First-principles data

B2 RhAl [Pm-3m] / optB86b-vdW / mean density of states in a window of roughly ±0.2 eV centred on EF 0.291 states/eV per atom / ⟨vF⟩ 5.453 10⁵ m/s
Cu, (0001) film, about 13 Å thick / PBEsol / mean density of states in a window of roughly ±0.2 eV centred on EF 0.346 states/eV per atom
CoPtGeSi [P21], (100) surface, 14.4 Å film / MS2 / mean density of states in a window of roughly ±0.2 eV centred on EF 0.512 states/eV per atom
Ni2AuAlSb2 [R3m] / LDA / mean density of states in a window of roughly ±0.2 eV centred on EF 0.405 states/eV per atom
TaTiSi₄ [Amm2, orthorhombic], (010)-oriented surface, 7.1 Å film / PBEsol / mean density of states in a window of roughly ±0.2 eV centred on EF 0.452 states/eV per atom
Sr₂N [R3̄m, rhombohedral] / PBEsol / mean density of states in a window of roughly ±0.2 eV centred on EF 0.327 states/eV per atom / ⟨vF⟩ 4.587 10⁵ m/s
CoFe, (010) film, about 8 Å thick ({110} on the underlying cubic axes), with Al for the outermost Fe / optB86b-vdW / mean density of states in a window of roughly ±0.2 eV centred on EF 0.960 states/eV per atom / near-EF spin polarization -52.36 % / highest spin magnetic moment among all atomic sites 2.265 μ_B
Pt2GeSi [P21/m] / revPBE / mean density of states in a window of roughly ±0.2 eV centred on EF 0.240 states/eV per atom